Computed values

Compound, Space group, System, Method, Result
Ga3AlN4, P3m1, -, GFN1-xTB (tight binding), lowest zone-centre optic mode frequency (negative when imaginary) 72.46 cm^-1
Al3P2As, "P3m1, no. 156", -, PBEsol, lowest zone-centre optic mode frequency (negative when imaginary) 74.25 cm^-1; mean high-frequency relative permittivity 8.708
AlInN2, "I-42d, no. 122", "+3.6% equibiaxial strain in (001), other strain components zero", PBEsol, lowest zone-centre optic mode frequency (negative when imaginary) 145.9 cm^-1
ZnMgSeTe, "Pmm2, no. 25", biaxially strained by +1.5% in the (001) plane, WC, lowest zone-centre optic mode frequency (negative when imaginary) 53.94 cm^-1